Computed values

## Te3As4 [R-3m], P substituting for As (3-fold site), 1 in 16
DFT-LDA results
substitutional energy: 0.3 eV

## D019 trititanium aluminide, Ag_Al defect, 1 in 6
mBEEF results
substitutional energy: 1.5 eV

## B2 O6 Ra1 Sn1 [R-3], N_O defect, 1 in 18
rMS-RPBEl results
remark: doubtful: it includes the strain energy of another functional's geometry
substitutional energy: 4.5 eV

## C1 Cr3 Nb3 [Fd-3m], W_Cr defect (6-fold site), 1 in 12
r²SCAN results
substitutional energy: -0.2 eV

## As2 S1 Sc4 Se1 [P2/m], Br_S defect, 1 in 4
GGA-PBEsol results
substitutional energy: 1.6 eV

## Hf3 Si2 [P4/mbm], Ni_Si defect, 1 in 12
HSE results
substitutional energy: 1.8 eV

## Fe4 Sc1 Ta1 [F-43m], Zr_Ta defect, 1 in 4
AM05 results
remark: doubtful: it includes the strain energy of another functional's geometry
substitutional energy: -0.4 eV

## Ba3 Mg4 Zn4 [I-42m], Sr_Ba defect, 1 in 9
r²SCAN results
substitutional energy: 0.0 eV

## Se4 Ti3 [P63/m], Y_Ti defect, 1 in 12
rev-vdW-DF2 results
remark: doubtful: it includes the strain energy of another functional's geometry
substitutional energy: -0.5 eV

## half-Heusler VRuSb [F-43m], Os_Ru defect, 1 in 8
HSE results
substitutional energy: 0.4 eV

## Al2 Mg1 O6 Ti1 [R3], P_O defect (site 1 of 2), 1 in 24
GGA-PBEsol results
substitutional energy: 8.6 eV

## Fe1 Pt1 Rh6 [P4/mmm], Ni_Fe defect, 1 in 4
GGA-PBEsol results
substitutional energy: 0.4 eV

## ordered Cd0.75Hg0.25Se [Pmn21], As_Se defect (site 1 of 3), 1 in 16
HSE results
remark: doubtful: it includes the strain energy of another functional's geometry
substitutional energy: 2.4 eV

## Al1 Ga2 P3 [Pm], Si_Al defect (site 1 of 2), 1 in 4
DFT-LDA results
remark: doubtful: it includes the strain energy of another functional's geometry
substitutional energy: 1.6 eV

## Al1 Ga2 Hf2 [P4/mbm], Ti_Hf defect, 1 in 16
r²SCAN results
substitutional energy: 0.3 eV

## Ag1 In4 Zr5 [P4/mmm], Hg_In defect (site 1 of 2), 1 in 16
r²SCAN results
substitutional energy: 0.3 eV

## Bi2 Cs2 Pd1 [C2/c], Ba_Cs defect (18-fold site), 1 in 12
rev-vdW-DF2 results
remark: doubtful: it includes the strain energy of another functional's geometry
substitutional energy: -0.4 eV

## aluminum monoselenide (AlSe) [P63mc], Br_Se defect (site 4 of 4), 1 in 24
DFT-LDA results
remark: doubtful: it includes the strain energy of another functional's geometry
substitutional energy: 0.7 eV

## ZnAl2O4 spinel [Fd-3m], Rh substituting for Al, 1 in 8
GGA-PBEsol results
substitutional energy: 5.9 eV

## ordered RuCl2.5I0.5 [Amm2], Pt_Ru defect, 1 in 8
rev-vdW-DF2 results
remark: doubtful: it includes the strain energy of another functional's geometry
substitutional energy: 0.8 eV

## Cu3Au-type MnNi3, Cd_Mn defect, 1 in 8
GGA-PBEsol results
substitutional energy: 1.0 eV

## C1 Sb2 Sc2 Y2 [I4/mmm], Bi_Sb defect, 1 in 10
PET-OMat-S (machine-learned potential) results
substitutional energy: 0.7 eV

## As1 Cu4 Ge3 La2 [P4mm], Si_Ge defect (site 1 of 3), 1 in 9
SG4 results
remark: doubtful: it includes the strain energy of another functional's geometry
substitutional energy: -0.1 eV

## Ag1 Au4 Ga3 La2 [C222], Co_Au defect (site 2 of 3), 1 in 12
r²SCAN results
substitutional energy: 0.8 eV

## ScTiNi4Al2 [P4/mmm], Ta substituting for Ti, 1 in 4
BEEF-vdW results
substitutional energy: 0.6 eV

## Ba1 La1 Si2 Zn2 [P-3m1], Mg_Zn defect, 1 in 8
PET-MAD-S 1.6 (machine-learned potential) results
substitutional energy: 0.6 eV

## Ge3 Ir4 Sc1 Sr2 [P-4m2], Sb_Ge defect (4-fold site), 1 in 12
r²SCAN results
substitutional energy: -0.4 eV

## beta-lutetium pyrosilicate, Hf_Lu defect, 1 in 6
vdW-DF-cx results
remark: doubtful: it includes the strain energy of another functional's geometry
substitutional energy: 2.6 eV

## CoPdP [P4/nmm], Ni substituting for Co, 1 in 8
MACE-MPA-0 (machine-learned potential) results
substitutional energy: 0.3 eV

## cubic Laves phase ytterbium dialuminide, Ni_Al defect, 1 in 16
GGA-PBEsol results
substitutional energy: -0.1 eV

## Bi1 Sc4 Se2 [P21/m], Sn_Bi defect, 1 in 4
PET-OMAD-S (machine-learned potential) results
substitutional energy: -0.1 eV

## rutile GeO2 [P42/mnm], Nb substituting for Ge, 1 in 16
HSE results
remark: doubtful: it includes the strain energy of another functional's geometry
substitutional energy: -2.1 eV